Calculated properties

Crystal & Space group & System & Theory & Remark & Result \\
\hline
monoclinic Ga2Zn2YSr & C2/m & Ta-on-Sr substitution (Ta_Sr), substituted fraction x = 1/4 & DFT (r2SCAN) & - & density of states within about 0.4 eV of the Fermi level 0.315 states/eV per atom \\
orthorhombic GaY2Te & Cmcm & (001) surface, 8.2 Å thick & DFT (r2SCAN) & - & work function 3.25 eV \\
triclinic PtCo5MoNb & P1 & - & DFT-PBEsol & - & energy of formation -0.21 eV/atom \\
rhombohedral CdK2Cs2P2 & R-3m & - & DFT-PBEsol & - & lowest optical phonon at the zone centre (negative if imaginary) 36.32 cm⁻¹ \\
Cs2AgPbBr5Cl & I4mm & - & DFT-PBEsol & - & volume 33.6 Å³/atom \\
monoclinic Pd3Sr2 & C2/c & Ba-on-Sr substitution (Ba_Sr), substituted fraction x = 1/12 & rev-vdW-DF2 & doubtful: it includes the strain energy of another functional's geometry & substitution energy 0.18 eV \\
tetragonal Al3Zn4La2Si & P-4m2 & neutral Si antisite on the Zn site (Si_Zn) (site 2 of 3), supercell of 40 atoms & SG4 & - & density of states within about 0.4 eV of the Fermi level 0.287 states/eV per atom \\
rhombohedral CuRh4Sc3 & R-3m & neutral Rh antisite on the Sc site (Rh_Sc) (8-fold site), supercell of 32 atoms & vdW-DF2 & - & density of states within about 0.4 eV of the Fermi level 0.632 states/eV per atom \\
Na2LaSbTeS3 & Pm & - & PET-OMAD-S (machine-learned potential) & - & bulk modulus 28 GPa \\
trigonal Al10WNb & P312 & Hg-on-Al substitution (Hg_Al) (site 2 of 5), substituted fraction x = 1/40 & PET-OMat-S (machine-learned potential) & - & substitution energy 1.76 eV \\
monoclinic ordered Ge1.5Si1.5N4 & Cc & - & MACE-MPA-0 (machine-learned potential) & - & energy of formation -0.62 eV/atom \\
beta-Ta2N & - & O-on-N substitution (O_N) (site 2 of 2), substituted fraction x = 1/9 & HISS+SOC & - & density of states within about 0.4 eV of the Fermi level 0.318 states/eV per atom \\